Computed values

formula  space group  case  theory  remark  average electron effective mass [m_e]
C6H3I2NO3  P-1  -  LDA  -  3.94
C14H10In2Cl4O4  P-1  -  LDA  doubtful  3.65
ordered Si0.5Ge0.5C  P3m1  at 8 GPa  MS0  -  0.39
SrBi2O6  P-31m  at 7.5 GPa  MS-PBEl  -  0.40
Ag2ZnSiSSe3  Cm  (001) in-plane biaxial strain of -2.4%  r²SCAN  -  0.17
CsRbCaFeH6  P3m1  -  LDA  doubtful: the gap is so narrow that the bands may be inverted  0.63
C5H8NO3PS  P21/c  at 1.5 GPa  TASK  doubtful  8.25
ScHI2  R3m  +4.5% shear strain between [1-100] and [0001]  r2SCAN+D3(BJ)  doubtful  1.09
Cs2NiCl5  P4/mmm  -  r²SCAN  doubtful  3.38
BaLaNO  R3m  (0001) in-plane biaxial strain of -2.4%  HSE06  -  0.54
MgSnH6  P312  -  MGGAC  -  0.30
Ca3P2  P63/mmc  -  r²SCAN  -  1.03
KMgBiCl6  P312  at 3 GPa  BLYP  -  1.28
Pb3Sc2O6  I4/mmm  -  SG4  -  0.41
Ca2Ta2O7  Fd-3m  -0.5% uniaxial strain along [110]  r²SCAN  -  0.70
MgCd3S2Se2  R3m  -  PBEsol+D3(BJ)  -  0.12
MgZn3Hg2S6  P1  -  r2SCAN+SOC  -  0.18
Li2SnGeS4  Cm  under biaxial strain of -1.5% in the (100) plane, other dimensions fixed  PBEsol  -  0.39
CH8N4O4Te  P-1  -  rVV10  -  1.02
LiPbBr3  Pm-3m  -  PBEsol  -  0.56
CSe2  P4_2/mnm  at 2 GPa  rVV10  -  0.63
WSe2  P-6m2  at 2 GPa  GFN1-xTB (tight binding)  -  0.60
MgCN2  R-3m  -3% uniaxial strain along [0001], other dimensions held  r²SCAN  -  0.97
Al7P2AsSb4  R3m  -  PBEsol  doubtful: the gap is so narrow that the bands may be inverted  0.13